At the r2SCAN50 level, P incorporated on the Se sublattice in cesium manganese selenide Cs2MnSe2 in Ibam (substituted fraction x = 1/12) (remark: not the ground state) shows a calculated energy gap between occupied and unoccupied states of 3.740 eV, a total spin moment ms of the cell of 29 μB and a largest atomic spin magnetic moment of 4.605 μB. At the hybrid DFT (HSE06) level, Ge incorporated on the C sublattice in tantalum aluminum carbide Ta3Al2C in P4_132 (substituted fraction x = 1/4) shows a calculated energy gap between occupied and unoccupied states of 0.000 eV. According to optB86b-vdW, Sb incorporated on the Ge sublattice in tetragonal Cu2CdGeSe4 (substituted fraction x = 1/4) has a calculated energy gap between occupied and unoccupied states of 0.000 eV. At the DFT (LDA) level, SnSiGe2 in Pmm2 shows a calculated energy gap between occupied and unoccupied states of 0.000 eV. According to hybrid DFT (HSE06), Re incorporated on the Bi sublattice in Bi2O2Se in I4/mmm (substituted fraction x = 1/18) has a calculated energy gap between occupied and unoccupied states of 0.421 eV and a total spin moment ms of the cell of 2 μB. According to r2SCAN+rVV10, Ni incorporated on the Au sublattice in lanthanum gold oxide LaAuO in P4/nmm (substituted fraction x = 1/16) has a calculated energy gap between occupied and unoccupied states of 0.000 eV. At the PBEsol+D3(BJ) level, Te incorporated on the As sublattice in BeZnGe2As4 in I-42m (substituted fraction x = 1/16) shows a calculated energy gap between occupied and unoccupied states of 0.000 eV. According to rVV10, Ca incorporated on the Mo sublattice in 2H-MoSe2 (25% Ca substitution) has a calculated energy gap between occupied and unoccupied states of 0.000 eV.